Calculated properties

compound  space group  system  method  remark  result
gaseous AlH2Me  -  name: dihydrido(methyl)aluminium  ωB97M-V//ωB97X-D3(BJ)  -  ΔE for cation relaxation from the neutral equilibrium structure -0.93 eV
ruthenium monosilicide (RuSi)  Pm3̄m, #221  0.2 atomic percent excess ruthenium  PBEsol + dilute-defect thermodynamics  the same calculation in r2SCAN missed its lab check on diffusion in compounds  effective activation energy for Ru vacancy-mediated diffusion at 300 °C (formation + migration) 5.76 eV; effective activation energy for Si vacancy-mediated diffusion at 300 °C (formation + migration) 1.99 eV; effective activation energy for diffusion via the Ru antisite-vacancy pair at 300 °C (formation + migration) 4.38 eV; effective diffusion activation energy at 300 °C, divacancy mechanism, including formation and migration terms 4.31 eV
gas-phase reaction SiHMe3 + H2O → SiMe3(OH) + H2  -  -  r²SCAN-D4//PBE0-D3(BJ)  -  enthalpy change of the reaction at 298 K -95.7 kJ/mol
amorphous multicomponent oxide with In, Ga and Zn cations in a mole ratio of 1:2:1  -  Zn atom (neighbours O at 1.98, 1.99, 2.00, 2.23 and 2.34 Å; nearest metal Zn at 2.94 Å; 4.29 Å from the defect) at interstitial H (charge 0; as H on metal; nearest metals Zn at 1.7 Å, Ga at 2.3 Å, Ga at 2.6 Å, Ga at 2.9 Å and Ga at 3.0 Å)  LAK on r²SCAN geometries  a learned potential made the glass; this form is never the stable one in HSE06  integrated s spin density within the atom's PAW sphere 0.002 electrons; p-electron spin moment of the atom within its PAW sphere 0.003 electrons; d contribution to the atomic spin moment inside the PAW sphere 0.004 electrons
diamond(111), with one H on each top C atom  -  surface C atom (bonded to 4 C; 0.5 Å below the surface's top heavy atom; one of 16 alike)  r²SCAN ΔSCF on r²SCAN+rVV10 geometries  -  C 1s BE (vs. E_vac, one-point calibration to experiment) 288.39 eV; XPS chemical shift of C 1s from the substrate component 0.20 eV; initial-state contribution to the C 1s core-level shift relative to the substrate peak 0.02 eV; final-state contribution to the C 1s core-level shift relative to the substrate peak 0.18 eV
α-cristobalite SiO₂(101) with 4.9 Q³ silanols/nm²  -  Hf atom (in H3HfO3; bonded to 3 O, and to 2 O of the surface) of the adsorbed product of the step O-HfCl(OH)2* + H2O → O-Hf(OH)3* + HCl (earlier: HfCl4 binds at O-H and loses Cl as HCl, then H2O replaces the grafted group's Cl with OH, releasing HCl (twice)), at a coverage of 0.61/nm²  r²SCAN on r²SCAN+rVV10 geometries  the product may have lower forms  ground-state Bader charge of Hf 2.63 e; q_Bader(Hf) with the core hole (hole charge included) 2.82 e; ΔN_Bader of the adsorbate (core-hole state minus ground state, overestimates charge transfer) 0.32
unsupported (100) nanosheet comprising 6 cationic layers of orthorhombic Pca21-ZrO₂  -  polar axis along c, 2 H₂O adsorbed on each surface per 26 Å² cell  HSE06 on r²SCAN+rVV10 geometries  not checked against measurements  energy with respect to the bulk monoclinic (P21/c) phase and isolated H₂O at 0 K 59.1 meV per cation; ΔE_bulk of the parent phase relative to the m-phase (P21/c) 62.7 meV per cation
vapor-phase conversion of ScBr₃ and Zn(C₂H₅)₂ into Sc(C₂H₅)Br₂ and Zn(C₂H₅)Br by exchange of ligands  -  -  PBE0-D3(BJ)//ωB97X-D3(BJ)  not checked against measurements  ΔH of reaction at 298 K 16.4 kJ/mol
O vacancy in amorphous In–Zn–O with a cation ratio In:Zn of 1:5  -  site-averaged  HISS + transition-state theory with r²SCAN prefactors  a learned potential made the glass; not checked against measurements; only 5 of 24 sites gave a value; in r2SCAN it would probably ionise first at most sites; a larger cell would probably lower r2SCAN's barrier at most sites  log10 of the vacancy hop rate (s⁻¹), lowest-barrier hop, charge state 0, 100 °C -5.6; log10 of the vacancy hop rate (s⁻¹), lowest-barrier hop, charge state 0, 250 °C -0.1; log10 of the vacancy hop rate (s⁻¹), lowest-barrier hop, charge state 0, 400 °C 3.0
H₂O₂ + Si(OH)₃(OSiH₃) reaction yielding Si(OH)₃(OOH) + SiH₃(OH) in water  -  1 M undissociated species in pure water, implicit solvent only  PBE0-D3(BJ)/SMD//B3LYP-D4  checked against only a few measurements  change in Gibbs energy on reaction at 25 °C 30.2 kJ/mol
the gas-phase dissociative ionization e⁻ + CH3 → CH2 + H⁺ + 2 e⁻  -  -  r²SCAN-D4//ωB97X-D3(BJ)  not checked against measurements  thermochemical threshold at 0 K 18.23 eV
hydrogen interstitial (H_i) in a-In-Ga-Zn-O with In:Ga:Zn = 1:1:4  -  site-averaged  r²SCAN  a learned potential made the glass; not checked against measurements; the RPA puts such levels lower in energy  (+1/-1) CTL below the CBM (hydridic H only at charge -1) -0.99 eV
the reaction SiHF* → SiF* + H* on Si-terminated C54-TiSi2(111)  -  -  harmonic transition-state theory on rev-vdW-DF2  this method missed its lab check on barriers; the surface itself rearranges  log10 of the forward rate constant in s⁻¹ at 200 °C 6.7; log10 of the forward rate constant in s⁻¹ at 300 °C 7.7; log10 of the forward rate constant in s⁻¹ at 400 °C 8.4; lg(k_rev/s⁻¹) at 300 °C, site-normalised, unit coverages 9.1
interstitial N at the coincidence interface of Si-terminated NiSi2(111) with Ti-terminated TiN(111)  -  1 solute per 0.88 nm², 7:12 surface unit cell match, twist angle 10.9°, TiN strain -2.8% and -2.8%  r²SCAN  not checked against measurements; an idealized interface, with no sites tried inside the TiN; the conductor would break within itself first  E_seg,FS (interstitial site in bulk NiSi₂, solute on the TiN fracture surface, negative if favourable) -4.04 eV
Cu(hfac)(cod) adsorbed on Al-terminated θ-CuAl2(001)  -  cod: 1,5-cyclooctadiene, hfac: hexafluoroacetylacetonate  RPBE//rev-vdW-DF2  the same calculation in rev-vdW-DF2 missed its lab check; a bond is so stretched that an adsorbate may be little more than its pieces; some starts fell apart, so it may be short-lived  adsorption energy E_ads (negative = bound) -0.78 eV; formation energy E_f with respect to solid copper and gaseous CH₄, H₂O, HF and H₂ 20.11 eV
bare RuAl(110)  -  Nb atom (in Cl3Nb; bonded to 3 Cl, and to 2 Ru and 2 Al of the surface) of reacted NbCl5 (split into Cl3Nb (on Al and Ru) and 2 × Cl (on Al and Ru)), coverage 1.00 per nm²  PBEsol ΔSCF on r²SCAN+rVV10 geometries  not checked against measurements; other products may be lower; less sure for a transition metal in a compound  Nb 3d5/2 binding energy shift relative to Nb bonded to 5 Cl in gas-phase NbCl₅, with the work function of the adsorbate-free surface added -5.03 eV
non-crystalline InGaZnO₄ with 6.9 surface OH groups per square nanometer  -  reaction O-H* + Ru(tmm)(CO)3 → O-Ru(CO)3(tmm·H)* (Ru(tmm)(CO)3 = tricarbonyl(trimethylenemethane)ruthenium) at a full inhibitor layer of (dimethylamino)trimethylsilane (bound by SiMe3(NMe2) + H* → SiC3H9* + C2H7N; 3.4 per nm²), less one molecule per cell,, 1.16 nm² periodic slab, gas held at 10 Pa  transition-state theory on optB88-vdW//r²SCAN+rVV10  not checked against measurements; from a constrained structure, not a true saddle; one patch of a glass that a learned potential made; the slab has a lower form; the true top may be higher; with estimated vibrations  log k (base 10, k in s⁻¹) for the surface reaction from the adsorbed state at 250 °C -5.6
diamond cubic silicon  -  gold at a substitutional site, charge 0, spin 1/2, about C1 symmetry, nucleus: Si with 3 Si at 2.30 to 2.36 Å and 1 Au at 2.38 Å, 3.95 Å from the atom with the most spin  r²SCAN on HSE06 geometries  not the lowest state that a search found; the ground state is unsure  net unpaired spin inside the atomic Voronoi polyhedron 0.065 electrons
the reaction CHNH* → CH* + NH* on Ni/Si-terminated NiSi(010) (axes b < a < c)  -  -  rev-vdW-DF2  this method missed its lab check  activation energy from the adsorbed reactant 1.34 eV
the gas-phase reaction SiF4(NCMe) → SiF4 + MeCN  -  NCMe: acetonitrile  ωB97M-V//PBE0-D3(BJ)  not checked against measurements; a ligand is only loosely held  reaction enthalpy for bond cleavage at 298 K 12.6 kJ/mol; G(products) − G(reactants) at 298 K and 1 bar -19 kJ/mol; G(products) − G(reactants) at 500 K and 1 bar -44 kJ/mol; G(products) − G(reactants) at 700 K and 1 bar -69 kJ/mol
polar o-HfO₂ co-doped with cation-site Nb (12.5%) and anion-site N (6.25%)  -  zero external stress, single Hf₂₈Nb₄O₆₀N₄ SQS cell, lowest-lying free (unconstrained) switching path found, 32-f.u. cell  HSE06 on r²SCAN+rVV10 geometries  not checked against measurements  polarisation switching barrier 69.2 meV per formula unit
O-vacancy defect with NH added, near the a-HfO₂/a-InGa₃Zn₂O₈ heterointerface  -  0.7 Å deep in a-InGa₃Zn₂O₈, measured from interface 1  HISS  one site in one model; a nearby site is lower; a lower state of another sort isn't counted; a lower structure may be missing; includes a wider rearrangement of the stack; not checked against measurements  binding energy with respect to a gas-phase NH radical, positive when bound, with charge q = +2 before and after 1.70 eV
gaseous SnCl3(OMe)  -  name: trichloro(methoxo)tin  binary-encounter-Bethe (BEB) theory on Hartree-Fock orbitals with an ωB97M-V threshold  not checked against measurements  peak electron-impact TICS 16.2 Å²; electron impact energy at maximum σ_ion 74 eV
Li/In co-substituted wurtzite ZnO with cation-site fractions of 25% Li and 25% In  -  stress-free, Zn₂₄Li₁₂In₁₂O₄₈ SQS supercell, one configuration, monodomain  LDA  not checked against measurements; the gap is narrow, which makes responses unsure  elastic constant C11 149 GPa; elastic constant C12 91 GPa; elastic constant C13 82 GPa; elastic constant C33 109 GPa; elastic constant C44 35 GPa
self-diffusion of aluminum along the Σ5 (310)[001] symmetric tilt boundary in fcc aluminum  -  -  GGA-PBEsol  the same calculation in r2SCAN missed its lab check  E_f(V_Al) 0.61 eV; Al self-interstitial atom formation energy 0.37 eV
amorphous multicomponent oxide with In, Ga and Zn cations in a mole ratio of 1:3:6  -  O atom (neighbours Zn at 1.90 Å (which has 4 O), Zn at 1.92 Å (4 O), Zn at 2.14 Å (4 O), In at 2.15 Å (5 O)), no defects, quench #4, broadening = 1 eV, energy calibrated to expt. ZnO peak  LAK with a full core hole on r²SCAN geometries  such values missed their lab check; a learned potential made the glass  E_onset (O K-edge, σ = 0.25 Mb) 532.12 eV; intensity-weighted mean energy of the O K-edge absorption (528–548 eV) 538.39 eV; energy position of peak 1 of 4 in the O K-edge X-ray absorption near-edge structure 533.7 eV; O K-edge NEXAFS peak energy (2nd peak out of 4) 536.5 eV; hν at O K-edge XAS peak 3 of 4 543.2 eV; 4th peak energy in O K-XANES (of 4 peaks) 545.8 eV
solid Nb(C5Me5)(C7H7) (C7H7 has SMILES C1=CC=C[CH-]C=C1)  -  molecular crystal, space group Pnma, 4 formula units per primitive cell, hypothetical packing copied from the Ta analogue, an ordered model of a disordered crystal  rev-vdW-DF2  -  density ρ 1.499 g/cc; shortest unit-cell edge 10.372 Å; intermediate lattice parameter 11.300 Å; longest lattice parameter 12.069 Å
B3 aluminum arsenide  -  carbon-on-aluminum substitution, charge +1, defect conc. 1E20 cm-3, w/o free-carrier scattering  HSE06 (partly with r²SCAN force constants) + T-matrix and Boltzmann transport  the same calculation in r2SCAN missed its lab check on dopants that give free carriers; the defect's scattering is probably a little low  phononic thermal conductivity k_ph at 200 K 70.3 W/(m K); phononic thermal conductivity k_ph at 400 K 37.9 W/(m K); phononic thermal conductivity k_ph at 600 K 26.5 W/(m K)
diamond-cubic germanium  Fd3̄m, #227  vacancy–vacancy defect pair (V(Ge)–V(Ge)), at the measured lattice, charge -1, spin 1/2, about Cs symmetry, nucleus: Ge with 4 Ge at 2.45 to 2.54 Å, 3.97 Å from the atom with the most spin, mean of 2 alike  r²SCAN on HSE06 geometries  this charge is never the stable one; may be spin-contaminated  net unpaired spin inside the atomic Voronoi polyhedron 0.031 electrons
amorphous multicomponent oxide with In, Ga and Zn cations in a mole ratio of 2:2:1  -  Zn atom (bonded to 3 O at 1.85 to 2.03 Å), melt-quench model no. 3, without defects  HSE06 on r²SCAN geometries  such values missed their lab check; a learned potential made the glass  zinc-67 quadrupolar coupling C_Q 47.2 MHz
am-Ga₂O₃  -  O atom (bonded to 4 Ga; to 3 Ga without the defect; 3.56 Å from the defect) at an O vacancy holding two H (charge +2; as one H on metal and a hydroxyl; the missing O was bonded to 3 Ga; nearest metals Ga at 1.8 Å, Ga at 1.8 Å, Ga at 2.6 Å, Ga at 3.1 Å and Ga at 3.5 Å)  r²SCAN  such values missed their lab check; a learned potential made the glass; the sign means little, as η is near 1  ¹⁷O quadrupolar coupling constant C_Q 2.40 MHz; EFG tensor asymmetry 0.92
amorphous In-Ga-Zn oxide (In:Ga:Zn = 3:1:2)  -  O atom (neighbours In at 2.09 Å (which has 5 O), In at 2.16 Å (6 O), In at 2.19 Å (6 O); 3.59 Å from the defect) at an O vacancy (charge +2; the missing O was bonded to 2 In and 1 Ga; nearest metals Ga at 2.4 Å, In at 2.6 Å, Ga at 3.2 Å, In at 3.3 Å and Zn at 3.4 Å)  r²SCAN  such values missed their lab check; a learned potential made the glass  ¹⁷O quadrupolar coupling constant C_Q 5.48 MHz; EFG tensor asymmetry 0.37